cubic Sr₂Rh(110) in Fm3̄m, film thickness 10.2 Å by r²SCAN => near-Fermi-level density of states (DOS, window half-width ≈ 0.2 eV) 0.855 states/eV per atom
monoclinic Ta₃Nb₂VC₆(010) in C2/m, film thickness 4.7 Å by r²SCAN => near-Fermi-level density of states (DOS, window half-width ≈ 0.2 eV) 0.557 states/eV per atom